First-principles data

Q: What does r2SCAN+rVV10 and r2SCAN give for AgGaSeTe [Cc, monoclinic]?
A: The largest longitudinal e is 0.15 C/m², the largest longitudinal d is 3.6 pC/N, the largest shear d is 9.7 pC/N, the size of hydrostatic d is 0.6 pC/N, the largest longitudinal g is 35.3 mV m/N and the largest thickness coupling k2 is 0.3 %.

Task: estimate the r2SCAN+rVV10 result for ZnAl2Te4 (zinc aluminum telluride) [I-4, tetragonal] (at a temperature of 600 K).
Answer: median free path (heat carriers) 45 nm, median speed (heat carriers) 1.9 km/s and median lifetime (heat carriers) 21 ps